Computed values

Sc2Sn (Cmcm) by r²SCAN -> formation energy from the elements -0.58 eV per atom
Zr₂Zn₂Ga (C2/m) by r²SCAN -> formation energy from the elements -0.44 eV per atom
ordered Zr₁.₅Ti₀.₅Cu (P4mm) by r²SCAN -> formation energy from the elements -0.11 eV per atom
Ba2CuGa4Ge3 (P-4m2) by r²SCAN -> formation energy from the elements -0.38 eV per atom